Simulation summary

When O adatom on Si-terminated NiSi₂(111) at an Si precoverage of 15.6 nm⁻² (slab area 1.15 × 10⁻¹⁴ cm² per cell) is calculated with rev-vdW-DF2, the shortest bond from adsorbate O to surface Si is 1.65 Å. We ran rev-vdW-DF2 on H₂O on Ni/Si-terminated NiSi(111) with 13.0 preadsorbed O atoms/nm² (slab area 1.16 × 10⁻¹⁴ cm² per cell) (remark: the surface itself rearranges; the layer rearranges into a lower form than its reference; the layer has a lower arrangement that the search missed; may include a further rebuilding of the surface) and found that its shortest bond from adsorbate O to surface Si is 1.81 Å and its longest O-H bond length within the adsorbate is 1.03 Å.